{"compound": "ferroelectric orthorhombic hafnia", "system": "F_O-Ti_Hf pair, charge 0, spin 1/2, on the O site with 3 Hf at a mean 2.10 Å, about C1 symmetry, nucleus: O with 1 Ti at 2.10 Å and 3 Hf at 2.12 to 2.23 Å, 2.1 Å from the atom with the most spin", "method": "HSE", "remark": "the electron may be partly the host's own", "oxygen-17 hyperfine interaction tensor eigenvalue closest to zero [MHz]": -1.56, "principal component of A(¹⁷O) with the second-largest magnitude [MHz]": 4.86, "principal component of A(¹⁷O) with the largest absolute value [MHz]": 5.03, "core spin-polarisation contribution to A_iso(¹⁷O) [MHz]": 0.43}
{"compound": "monoclinic zirconium dioxide", "system": "S_O defect, charge +3, spin 1/2, on the O site with 3 Zr at a mean 2.09 Å, about C1 symmetry, nucleus: O with 1 S at 1.64 Å and 3 Zr at 2.25 to 2.38 Å, 1.64 Å from the atom with the most spin", "method": "HSE", "remark": "this charge is never the stable one", "oxygen-17 hyperfine interaction tensor eigenvalue closest to zero [MHz]": 4.53, "principal component of A(¹⁷O) with the second-largest magnitude [MHz]": 7.85, "principal component of A(¹⁷O) with the largest absolute value [MHz]": -52.6, "core spin-polarisation contribution to A_iso(¹⁷O) [MHz]": 14.8}